Sn₃V₂O₈, nanosheet, in-plane εxx = εyy = +1.2% by r2SCAN+rVV10 -> electron affinity (EA) 3.55 eV
MoSe₂, nanosheet, with the lattice vectors of MoS₂ by GGA-PBEsol -> electron affinity (EA) 3.96 eV
SnSe₂, nanosheet, in-plane εxx = εyy = +1.2% by revPBE -> electron affinity (EA) 5.22 eV
GeBrI, nanosheet, in-plane εxx = εyy = +1% by HSE06@PBE (remark: doubtful) -> electron affinity (EA) 3.77 eV
WO₂, nanosheet by GGA-PBE -> electron affinity (EA) 5.02 eV
GeS, nanosheet, +2.4% in-plane uniaxial strain perpendicular to the shortest lattice vector by GGA-PBE -> electron affinity (EA) 3.31 eV
W₂MoTe₂SSe₃, nanosheet, in-plane εxx = εyy = +1.5% by GGA-PBEsol (remark: doubtful) -> electron affinity (EA) 3.87 eV
ordered AlSe₀.₇₅S₀.₂₅, nanosheet by r²SCAN -> electron affinity (EA) 3.81 eV
ordered In₀.₇₅Ga₀.₂₅S, nanosheet, with the lattice vectors of In₃GaSe₄ by MS2 (remark: doubtful) -> electron affinity (EA) 4.79 eV
GeBiSbTe₄, nanosheet by GGA-PBE (remark: doubtful) -> electron affinity (EA) 4.17 eV
TiSSe, nanosheet by HSEsol (remark: doubtful) -> electron affinity (EA) 5.54 eV
Hf₂ZrTiS₈, nanosheet by GGA-PBE -> electron affinity (EA) 5.55 eV
Sb₂SSeI₂, nanosheet, in-plane εxx = εyy = -1.5% by PBE+D3(BJ) -> electron affinity (EA) 4.31 eV
PbBr₂, nanosheet by MS2 -> electron affinity (EA) 4.10 eV
GeBi2Te4, sheet, +1% uniaxial strain along a shortest lattice vector by WC (remark: doubtful) -> electron affinity (EA) 4.43 eV
TlBr, nanosheet, in-plane εxx = εyy = +0.8% by LDA -> electron affinity (EA) 2.67 eV
GeSe, sheet, +2% uniaxial strain in its plane, at right angles to a shortest lattice vector, other dimensions held by HSE06 -> electron affinity (EA) 3.16 eV
Sn2S3Se, sheet, +6% uniaxial strain along a shortest lattice vector, other dimensions held by r²SCAN -> electron affinity (EA) 5.53 eV
Hf₂TiS₅Se, nanosheet, with the lattice vectors of Hf₂ZrS₅Se by GGA-PBE -> electron affinity (EA) 5.54 eV
SnPt₂S₆, nanosheet by GGA-PBEsol -> electron affinity (EA) 4.67 eV
GeSb2Te4, sheet by GGA-PBE (remark: doubtful) -> electron affinity (EA) 4.26 eV
WMoS₂Te₂, nanosheet, in-plane εxx = εyy = +1% by LDA -> electron affinity (EA) 4.25 eV
HfSn2Se6, sheet, +0.75% biaxial strain in its plane by GGA-PBEsol -> electron affinity (EA) 5.60 eV
WMoS2Se2, sheet by PW91 (remark: doubtful) -> electron affinity (EA) 3.77 eV